[r²SCAN on HSE06 geometries] polar orthorhombic HfO2 in Pca21, Y–C complex (Y_{Hf}–C_{O}), charge 0, spin 1/2, on the O site with 4 Hf at a mean 2.18 Å, about C1 symmetry, nucleus: Hf with 6 O at 2.03 to 2.23 Å and 1 C at 2.21 Å, 2.21 Å from the atom with the most spin (remark: the electron may be partly the host's own): integrated spin magnetization in the atom's Voronoi volume = -0.003 electrons
[PBEsol on HSE06 geometries] monoclinic ZrO2, substitutional Mn impurity at the Zr site, charge -2, spin 5/2, about C1 symmetry, nucleus: Mn with 7 O at 2.09 to 2.45 Å, part of the defect and with the most spin: integrated spin magnetization in the atom's Voronoi volume = 4.518 electrons
[DD-PBE0 on HSE06 geometries] cubic GaAs, Se–O complex (Se_{As}–O_{As}), charge +1, spin 1/2, about Cs symmetry, nucleus: Ga with 2 As at 2.46 Å and 1 Se at 2.58 Å, with the most spin (remark: this charge is never the stable one): integrated spin magnetization in the atom's Voronoi volume = 0.374 electrons
[hybrid DFT (HSE06)] 3C-SiC, B–Al complex (B_{C}–Al_{Si}), 3C polytype, charge -1, spin 1/2, about C3v symmetry, nucleus: Si with 4 C at 1.86 to 1.90 Å, 4.89 Å from the atom with the most spin, mean of 3 alike: integrated spin magnetization in the atom's Voronoi volume = 0.007 electrons, s-orbital spin population in the atom's PAW sphere = 0.001 electrons, p-projected spin magnetization within the atom's PAW sphere = 0.003 electrons, atomic d spin population ρd (PAW sphere) = 0.002 electrons
[DD-PBE0 on HSE06 geometries] α-Al2O3, Y–La complex (Y_{Al}–La_{Al}), charge +1, spin 1/2, about C1 symmetry, nucleus: Y with 10 O at 2.02 to 3.06 Å, part of the defect, 2.51 Å from the atom with the most spin: integrated spin magnetization in the atom's Voronoi volume = -0.008 electrons
[r²SCAN on HSE06 geometries] zinc blende Si0.5Ge0.5, substitutional Cr impurity at the Si site, an ordered alloy, charge -1, spin 3/2, about C3v symmetry, nucleus: Si with 4 Ge at 2.37 to 2.40 Å, 4.07 Å from the atom with the most spin, mean of 3 alike (remark: may be spin-contaminated): integrated spin magnetization in the atom's Voronoi volume = 0.021 electrons
[DD-PBE0 on HSE06 geometries] diamond cubic Si, Ca interstitial, charge 0, spin 1, about C3v symmetry, nucleus: Si with 4 Si at 2.33 to 2.49 Å and 1 Ca at 2.82 Å, 2.82 Å from the atom with the most spin, mean of 3 alike (remark: probably depends on the cell's size): integrated spin magnetization in the atom's Voronoi volume = 0.068 electrons
[hybrid DFT (HSE06)] HfZrO4 in Pc, F on O's site next to Sr on Hf's site, polar orthorhombic phase, Hf and Zr in alternate (001) planes, charge 0, spin 1/2, on the O site with 2 Hf and 1 Zr at a mean 2.11 Å, about C1 symmetry, nucleus: F with 1 Zr at 2.15 Å, 1 Hf at 2.17 Å, 1 Sr at 2.25 Å and 1 O at 2.35 Å, part of the defect, 5.23 Å from the atom with the most spin (remark: this charge is never the stable one; the defect's images may have set the spin's place): integrated spin magnetization in the atom's Voronoi volume = 0.001 electrons
[hybrid DFT (HSE06)] monoclinic Ga2O3, Sn–C complex (Sn_{Ga}–C_{O}), charge 0, spin 1/2, on the Ga site with 6 O at a mean 2.00 Å and the O site with 3 Ga at a mean 1.87 Å, about Cs symmetry, nucleus: Sn with 1 C at 2.01 Å and 5 O at 2.05 to 2.18 Å, part of the defect, 2.01 Å from the atom with the most spin (remark: this charge is never the stable one): integrated spin magnetization in the atom's Voronoi volume = 0.008 electrons, s-orbital spin population in the atom's PAW sphere = -0.014 electrons, atomic d spin population ρd (PAW sphere) = 0.014 electrons, f-electron spin density integrated over the atomic PAW sphere = 0.008 electrons
[r²SCAN on HSE06 geometries] beta-Si3N4, substitutional Pd impurity at the Si site, charge 0, spin 1, about C1 symmetry, nucleus: N with 2 Si at 1.69 Å and 1 Pd at 1.95 Å, 1.95 Å from the atom with the most spin (remark: the ground state is unsure): integrated spin magnetization in the atom's Voronoi volume = 0.178 electrons
[PBEsol on HSE06 geometries] diamond-cubic Ge in Fd-3m, C on Ge's site next to a vacancy of Ge, at the measured lattice, charge -1, spin 1/2, about Cs symmetry, nucleus: Ge with 4 Ge at 2.45 Å, 6.42 Å from the atom with the most spin, mean of 2 alike (remark: sensitive to the k-mesh): integrated spin magnetization in the atom's Voronoi volume = 0.010 electrons
[r²SCAN on HSE06 geometries] diamond (C), Be–Al complex (Be_{C}–Al_{C}), charge +1, spin 1, about C3v symmetry, nucleus: C with 3 C at 1.50 to 1.52 Å and 1 Al at 1.96 Å, with the most spin, mean of 3 alike: integrated spin magnetization in the atom's Voronoi volume = 0.279 electrons
[hybrid DFT (HSE06)] alpha-quartz SiO2 in P3221, substitutional Cd impurity at the Si site, charge +2, spin 2, about C2 symmetry, nucleus: Si with 4 O at 1.60 to 1.63 Å, 3.44 Å from the atom with the most spin, mean of 2 alike (remark: a lower, rearranged state exists; the ground state is unsure): integrated spin magnetization in the atom's Voronoi volume = -0.001 electrons, p-projected spin magnetization within the atom's PAW sphere = -0.001 electrons, atomic d spin population ρd (PAW sphere) = 0.001 electrons
[hybrid DFT (HSE06)] ZB InP, C–C complex (C_{P}–C_{P}), charge +1, spin 1/2, about Cs symmetry, nucleus: P with 4 In at 2.54 to 2.61 Å, 4.88 Å from the atom with the most spin, mean of 2 alike (remark: this charge is never the stable one): integrated spin magnetization in the atom's Voronoi volume = 0.030 electrons, s-orbital spin population in the atom's PAW sphere = 0.004 electrons, p-projected spin magnetization within the atom's PAW sphere = 0.014 electrons
[DD-PBE0 on HSE06 geometries] rutile SnO2, N–N complex (N_{O}–N_{O}), charge -1, spin 1/2, about Cs symmetry, nucleus: Sn with 5 O at 2.04 to 2.09 Å and 1 N at 2.10 Å, 2.1 Å from the atom with the most spin: integrated spin magnetization in the atom's Voronoi volume = -0.004 electrons
[DD-PBE0 on HSE06 geometries] wurtzite AlN, substitutional Tc impurity at the Al site, charge +2, spin 1, about C3v symmetry, nucleus: Tc with 4 N at 1.89 to 1.94 Å, part of the defect and with the most spin: integrated spin magnetization in the atom's Voronoi volume = 1.471 electrons
[r²SCAN on HSE06 geometries] anatase TiO2 in I41/amd, Co on Ti's site, charge 0, spin 1/2, about C2v symmetry, nucleus: O with 1 Co at 1.92 Å and 2 Ti at 1.92 Å, 1.92 Å from the atom with the most spin (remark: a lower, rearranged state exists): integrated spin magnetization in the atom's Voronoi volume = -0.006 electrons
[DD-PBE0 on HSE06 geometries] A-type La2O3, substitutional Y impurity at the La site, charge +1, spin 1/2, about C1 symmetry, nucleus: La with 7 O at 2.32 to 2.80 Å, 2.8 Å from the atom with the most spin: integrated spin magnetization in the atom's Voronoi volume = -0.004 electrons
[DD-PBE0 on HSE06 geometries] wurtzite GaN in P63mc, substitutional K impurity at the Ga site, charge 0, spin 1, about Cs symmetry, nucleus: K with 5 N at 2.35 to 3.05 Å, part of the defect, 2.35 Å from the atom with the most spin: integrated spin magnetization in the atom's Voronoi volume = 0.080 electrons
[PBEsol on HSE06 geometries] zinc blende GaP, substitutional As impurity at the Ga site, charge -1, spin 1/2, about C3v symmetry, nucleus: P with 4 Ga at 2.35 to 2.36 Å, 5.39 Å from the atom with the most spin, mean of 3 alike (remark: a mean over unlike nuclei or directions): integrated spin magnetization in the atom's Voronoi volume = 0.013 electrons